| Formula | System | Functional | Result |
|---|---|---|---|
| otherwise hydrogen-terminated Si(001) 2x1 surface | reaction SiH3CH3(g) → SiH2CH3* + H* (dissociative adsorption; SiH2CH3 goes to the Ge atom and H to the Si atom) at the two atoms of one dimer (bare Si and bare Ge), 2.36 nm² simulation cell | r2SCAN+rVV10 | transition-state interatomic distance of the Si–Ge bond made in the reaction 2.80 Å; transition-state interatomic distance of the H–Si bond made in the reaction 1.57 Å; d(Si–H) at the TS (bond cleaved) 1.80 Å; lower-bound estimate of the transition structure's imaginary frequency 142 cm⁻¹ |
| otherwise hydrogen-terminated Ge(001) 2x1 surface | reaction Si3H8(g) → Si2H5* + SiH3* (dissociative adsorption) at the two atoms of one dimer (bare Ge and bare Ge), 2.56 nm² simulation cell | r2SCAN+rVV10 | distance between Si and Ge at the transition state, the shorter of two bonds the reaction forms 2.81 Å; distance between Si and Ge at the transition state, the longer of two bonds the reaction forms 3.38 Å; TS bond length of the Si–Si bond that is cleaved 2.50 Å; lower-bound estimate of the transition structure's imaginary frequency 95 cm⁻¹ |